Calculated properties

Compound	Symmetry	System	Functional	Average outward displacement of the defect's nearest neighbors [Å]	Largest displacement of a host atom [Å]
ZnInAlO4	Imma	neutral Zn-on-Al antisite, 28-atom cell	PBEsol	0.122	0.130
GeN4Si2	Imma, No. 74	neutral V_Si (6-fold site), 28 atoms per supercell	PBEsol	0.185	0.266
gamma-AlHO2	Cmc2_1, No. 36	neutral V_O (4-fold site), 32 atoms per supercell	rev-vdW-DF2	-0.030	0.051
stannite-type Cu2HgSe4Sn	-	neutral Se_Sn, 32 atoms per supercell	r²SCAN	0.041	0.117
NbTi3Si4	Pmmm	neutral Ti vacancy (next to 8 Si and 4 Ti), 32-atom cell	r²SCAN	-0.042	0.106
CdNa2Sb2Sr	Pmc2_1, No. 26	neutral Cd_Sr, 24 atoms per supercell	r²SCAN	-0.023	0.282
chalcopyrite AgInS2	-	neutral In_Ag, 32 atoms per supercell	PBEsol	0.204	0.211
AlCNbTi	P-3m1, No. 164	neutral V_C (next to 6 Ti), 32 atoms per supercell	PBEsol	0.068	0.069
Al2AsGa2Sb3	Pm, No. 6	neutral V_Sb (site 3 of 3), 32 atoms per supercell	r²SCAN	-0.323	0.878
Hf2ZrTiO8	I-42m	neutral Ti-on-Hf antisite, 24-atom cell	PBEsol	-0.162	0.249
LiCoAs	P4/nmm	neutral As-on-Co antisite, 24-atom cell	r²SCAN	0.077	0.345
WMoCuAl5	P4/mmm	neutral Cu-on-Al antisite (next to 8 Al and 4 W), 32-atom cell	PBE	-0.022	0.056
Ag3Au	P-6m2, No. 187	neutral Au_Ag (next to 12 Ag), 36 atoms per supercell	PBEsol	0.003	0.004
Al3Co3Ti2	P-4m2, No. 115	neutral V_Ti (next to 8 Al and 4 Co), 32 atoms per supercell	PBE	-0.063	0.241
GeO8Si2Sn	P1, No. 1	neutral V_O (site 6 of 8), 24 atoms per supercell	r²SCAN	-0.297	0.554
As5In6P	P3m1, No. 156	neutral V_In (site 1 of 6), 36 atoms per supercell	r²SCAN	-0.301	0.368
CN5Ti6	P-1, No. 2	neutral V_N (site 3 of 3), 24 atoms per supercell	r²SCAN	0.062	0.067
Ge3Si11	Cm, No. 8	neutral V_Si (site 10 of 11), 56 atoms per supercell	r²SCAN	-0.225	0.416
B32 GaLi	-	neutral Ga_Li, 32 atoms per supercell	r²SCAN	-0.011	0.036
KNa5S6	Amm2, No. 38	neutral V_Na (site 1 of 3), 36 atoms per supercell	LDA	0.013	0.622
ordered W0.25Mo0.75	R-3m, No. 166	neutral Mo_W, 32 atoms per supercell	PBEsol	-0.003	0.004
N3NbTi2	P-1, No. 2	neutral V_N (site 3 of 4), 24 atoms per supercell	LDA	0.052	0.081
GeSi5	P2/m, No. 10	neutral Si_Ge, 24 atoms per supercell	PBE	-0.037	0.043
NaMnSb	P4/nmm	neutral Mn vacancy, 24-atom cell	PBEsol	-0.126	0.142
AlCu2GaO4	P-3m1, No. 164	neutral V_Cu, 32 atoms per supercell	PBE	0.053	0.059
Mo4SSeTe6	Pm	neutral Te vacancy (site 4 of 6), 24-atom cell	rev-vdW-DF2	-0.093	0.131
ordered InSe0.5S0.5	Pmn2_1, No. 31	neutral V_In (next to 1 In and 3 Se), 32 atoms per supercell	PBEsol	-0.345	1.251
B8Nb3Zr	P6/mmm, No. 191	neutral Zr_Nb, 24 atoms per supercell	r²SCAN	0.016	0.018
TaNbAl6	C2/m	neutral Nb-on-Al antisite (next to 8 Al, 3 Nb and 1 Ta), 24-atom cell	PBE	-0.003	0.055
CdS3Zn2	P3m1, No. 156	neutral V_S (next to 3 Cd and 1 Zn), 24 atoms per supercell	r²SCAN	-0.258	0.490
ferroelectric LiNbO3	-	neutral Li_Nb, 40 atoms per supercell	PBE	0.141	0.220
Hf2MoO8Zr	Amm2, No. 38	neutral V_O (site 4 of 6), 24 atoms per supercell	PBE	-0.126	0.873